| formula | space group | system | functional | result |
|---|---|---|---|---|
| Zr2Sn | - | slab cut parallel to the (100) plane, ~8 Å thick, outermost Sn replaced by Al | PBEsol | N(E) within ~0.2 eV of EF 1.370 states/eV per atom |
| HfTiTa2Pt2S12 | P1 | - | BEEF-vdW | N(E) within ~0.4 eV of EF 0.382 states/eV per atom |